Computed values

- S4 Se4 Sn1 W3 [Pmm2, #25]: GFN1-xTB (tight binding) (remark: doubtful: it relaxed to a cell whose proportions differ from the given one's by over 8%) calculated energy band gap 0.00 eV
- Co1 Ge1 Ir1 Si1 [P2_1, #4], -1% axial strain in the [001] direction: DFT-r2SCAN calculated energy band gap 0.00 eV
- 4H diamond (C) [P63/mmc], +1.6% uniaxial strain along [0001]: B3PW91 calculated energy band gap 6.76 eV [experiment: unstrained C (diamond, Fd-3m): band gap 5.5 eV (298 K)]
- Pd1 Si1 [F-43m, #216]: DFT-PBEsol calculated energy band gap 0.00 eV [experiment: Pd1 Si1 (B31, Pnma): band gap 0 eV (a metal, no gap)]